Computed values

| formula | symmetry | functional | compression modulus [GPa] |
|---|---|---|---|
| K3NaFe2O8 | P-3m1 | r2SCAN+U | 35 |
| Ca2LaNbO6 | P21/c | r2SCAN meta-GGA | 133 |
| LaY₃Al₈ intermetallic | R3m, rhombohedral | r2SCAN meta-GGA | 80 |
| Ba₆PdAu intermetallic | R3̄, rhombohedral | r2SCAN meta-GGA | 13 |